r2SCAN+rVV10 gives P4/mmm MnAl(001) on P-3m1 Nd2O2Se(01-11) (remark: this method failed a lab check: work of separation) a work of separation of 1.13 J/m². r2SCAN+rVV10 gives Pbam Y4C5(010) on Pnma TiSi(001) a work of separation of 3.86 J/m², a shortest distance across of 2.05 Å and a contact potential of -1.17 eV. r2SCAN+rVV10 with HSE06 band edges predicts that the face-centered cubic Pt(111)/orthorhombic Si₂N₂O(110) interface, coincidence cell 4 (remark: this method failed a lab check: a barrier's change between two metals on one substrate) has an electron barrier of 4.57 eV and a hole barrier of 2.08 eV. r2SCAN+rVV10 gives half-Heusler YNiSb(110) with a tetragonal NbRu(101) overlayer a shortest distance across of 2.47 Å and an interface dipole of 1.06 eV. When the interface of Si with Si0.5Ge0.5 is measured, the conduction band offset is 30 meV, or 0.03 eV (Si0.5Ge0.5's edge is the higher, film, strained, on unstrained Si (y = 0), error 60 meV, in situ x-ray photoemission) and the valence band offset is 360 meV (Si0.5Ge0.5's edge is the higher, film, strained, on unstrained Si (y = 0), error 60 meV, in situ x-ray photoemission). HSE06 with spin–orbit coupling gives Si/Si₁₋ₓGeₓ (x = 0.5) on Si(001) an electron barrier from the first layer into the second of 0.180 eV, a hole barrier from the first layer into the second of -0.522 eV, a theoretical first layer's gap of 1.12 eV and a theoretical second layer's gap of 0.781 eV. r2SCAN+rVV10 predicts that AlB2-type ThNi₂(10-11) with a tetragonal Mo₂N(100) overlayer has a work of separation of 3.32 J/m², a shortest distance across of 1.88 Å and a contact potential of 0.631 eV. r2SCAN+rVV10 predicts that rhombohedral NaErS₂(10-14) with a hexagonal Mg(0001) overlayer (remark: this method failed a lab check: work of separation) has a work of separation of 0.459 J/m². r2SCAN+rVV10 gives Al3Sc(111) on LaAlO3(10−10) (rhombohedral perovskite structure) a spacing of 1.54 Å.